optB88-vdW//rev-vdW-DF2 gives the reaction Pt(CH3)2(Cp)* → Pt(CH3)(Cp)* + CH3* on Pt(111) (remark: the same calculation in rev-vdW-DF2 missed its lab check; an adsorbate's ring lies on the surface, and has nearly left its metal) an activation energy from the adsorbed reactant of 0.62 eV.
RPBE predicts that Ti diffusion along the Σ17 (530)[001] symmetric tilt grain boundary in bcc Mo (remark: the same calculation in r2SCAN missed its lab check) has an energy of the segregated solute minus that at its most stable site in bulk Mo of 0.09 eV.
r2SCAN+rVV10 predicts that the removal of one surface atom as Ge(g) on Ge(111) surface with each top-layer Ge bonded to one H, after 2.4 O/nm² are adsorbed (1.25 nm^2 surface supercell) (remark: not checked against measurements; an upper bound) has an energy cost of removal at the easiest site found, with any ligands abstracted from the surface of 5.63 eV.
HSE06 on r2SCAN geometries gives an O atom (bonded to 3 In; 3.16 Å from the defect) at interstitial H (charge -1; as a hydroxyl; nearest metals Zn at 2.5 Å, Zn at 2.5 Å, In at 2.6 Å, In at 2.9 Å and In at 3.1 Å) in amorphous In-Zn-O with In:Zn = 1:1 (remark: such values missed their lab check; a learned potential made the glass; it may ionize in a larger cell; metals trap two of the electrons, and in HSE06 such forms are almost never as stable as charge +1; includes a lasting rearrangement of the glass) a ¹⁷O QCC (C_Q) of 4.91 MHz.
r2SCAN+rVV10 gives the reaction O-Ta(NMe2)4* + H2O → O-Ta(NMe2)3(OH)* + HNMe2 (co-reactant's ligand exchange; following O-H* + Ta(NMe2)5 → O-Ta(NMe2)4* + HNMe2; the grafted Ta is bonded to two O of the surface) on hydroxylated monoclinic ZrO$_{2}$(001), with 7.5 bridging OH per nm² (slab area 1.07 nm² per cell) (remark: the saddle covers only a later part of the step) a TS bond length of the scissile Ta-N bond of 2.67 Å and a TS imaginary frequency (lower bound) of 398 1/cm.
HSE06 on r2SCAN geometries predicts that an O atom (bonded to 3 In; 3.42 Å from the defect) at an O vacancy holding one H (charge +1; as H on metal; the missing O was bonded to 3 In; nearest metals In at 2.2 Å, In at 2.5 Å, In at 2.6 Å, In at 2.8 Å and Ga at 3.0 Å) in amorphous In-Ga-O with In:Ga = 3:1 (remark: such values missed their lab check; a learned potential made the glass) has a ¹⁷O QCC (C_Q) of 4.97 MHz.
ωB97X-D3(BJ) predicts that the transition state of the gas-phase reaction Mo(MeCp)(CO)(NO) + Si(OH)3(Si(OH)3) → Mo(Si(OH)3)2(MeCp)(CO)(NO) (singlet path; second reactant: a molecular model of an oxygen vacancy, which is an Si-Si bond; surface modeled: silica) (remark: another of the model's groups binds in the highest saddle, which may lie too low) has an abs(ν$_{imag}$) of 149 1/cm, a r(Mo–O) for the extra bond linking the two reactants of 2.55 Å, a Mo–O Mayer BO (additional inter-reactant bond) of 0.22 and a total Hirshfeld charge of the reactant 1 fragment of 0.03 e.
HSE06-D3(BJ)//r2SCAN+rVV10 predicts that the ligand transfer F* + CH3COOH → CH3COO* + HF, which hands CH3COO to a top Hf atom (originally bonded to 5 F and 3 O) on fluorinated monoclinic HfO2(-111), with 18.3 F per nm² (1.31 nm² cell) (remark: r2SCAN+rVV10 missed its lab check on barriers; a lower path may exist; other bonds change too; the saddle may be that of another motion; the starting site has a lower form; the surface is metastable, as it has a lower form) has an E$_{a}$ from the adsorbed state of 1.79 eV, a ΔE$_{TS}$ (relative to the separated reactants) of 0.30 eV and a barrier for the reverse step, starting from the adsorbed products of 0.84 eV.
rev-vdW-DF2 gives Mo(CO)6* → Mo(CO)5* + CO* on the Mo/N-terminated β-Mo2N(001) surface (remark: this method puts whole depositions too far uphill) a reaction energy with each species adsorbed separately of -1.55 eV.
r2SCAN+rVV10 gives polar orthorhombic (Pca21) HfO2 with La on 3.12% of the cation sites, Y on 3.12% of the cation sites and compensating vacancies on 1.56% of the O sites (stress-free, one quasi-random Hf30LaYO63 cell, uniform polarization reversal through the tetragonal structure) (remark: not checked against measurements; the tetragonal structure is distorted) a ferroelectric switching barrier of 69.5 meV per formula unit, a ΔE(reversed − initial), same dopant site occupancy of 32.8 meV per formula unit and a P$_{s}$ = ΔP/2 along the c axis of 48.7 μC cm⁻².
optB86b-vdW on r2SCAN geometries predicts that a Mn substitutional on Pd in dipalladium silicide [No. 189] (lowest of the nonequivalent sites, elemental-reference or zero-vacancy-energy bounds for the rich limits, equilibrium with other compounds disregarded) (remark: not checked against measurements) has a dissolution energy of Mn from bulk Mn (Pd-rich) of 1.00 eV and a dissolution energy of Mn from bulk Mn (Si-rich) of -0.01 eV.
HSE06 on r2SCAN+rVV10 geometries gives γ-InSe (R3m) with P on 3.12% of the Se sites (5.3×10²⁰ cm⁻³) (bulk layered crystal, periodic array of neutral dopants, site beside 3 In (in its layer's lower half, along z), at the undoped r2SCAN+rVV10 lattice, site symmetry 3m, no spin-orbit coupling) (remark: not checked against measurements; another form is close in energy, and other methods may prefer it) a rigid-band Fermi energy measured downward from the valence band edge of the dopant-free host at matched hole density of 0.320 eV and a rigid-band density of states at the Fermi level of the undoped host at the same hole concentration of 2.8e+21 per eV per cm³.
rev-vdW-DF2 predicts that the band of the C-H stretch of CH3 bonded to N (the lower in wavenumber of 2 such; 2 modes per cell) at the reacting site after the step SiMe3(NMe2) → SiMe3* + NMe2* on pristine Rh(111) (supercell cross-section 1.0 nm²) (remark: not checked against measurements; the product may have lower forms) has a per-cell infrared absorption intensity for light polarized normal to the surface of 1.2 km/mol.
PBEsol on HSE06 geometries predicts that the complex formed by a Be substitutional on Al and a Si substitutional on Al in wurtzite aluminium nitride (charge +1, spin 1/2, about Cs symmetry, nucleus: N with 4 Al at 1.89 to 1.90 Å, 2.89 Å from the atom with the most spin, mean of 2 alike) has an isotropic hyperfine parameter A$_{iso}$ of ¹⁴N of 2.39 MHz, a dipolar hyperfine coupling T of ¹⁴N (A∥ = A$_{iso}$ + 2T) of 3.06 MHz, a ¹⁴N quadrupole coupling constant e²qQ/h of 0.33 MHz and a spin density integrated over the atom's Voronoi cell of 0.057 electrons.
r2SCAN on HSE06 geometries predicts that a Pt substitutional on Al in sapphire (aluminum(III) oxide) (charge +2, spin 1/2, about C1 symmetry, nucleus: O with 4 Al at 1.85 to 2.00 Å, 3.49 Å from the atom with the most spin) (remark: in a test radical the isotropic part was over 25% off the all-electron value) has an isotropic ¹⁷O hyperfine constant A$_{iso}$ of -5.08 MHz and a ¹⁷O dipolar hyperfine coupling T (A∥ = a$_{iso}$ + 2T) of -6.67 MHz.
PBEsol predicts that the band of the Si-O stretch of OH bonded to Si (mixed with the motion of the slab's own bonds; bend of OH bonded to Si; the higher in wavenumber of 2 such; 2 modes per cell) at the reacting site after the step O-H* + SiMe3(NEt2) → O-SiMe2(NEt2)* + CH4 on SiO$_{2}$(101) (α-cristobalite, 4.9 single silanols/nm²) (supercell cross-section 1.6 nm²) (remark: the product may have lower forms) has a mean internuclear distance r of the bonds taking part in the stretch of 1.627 Å.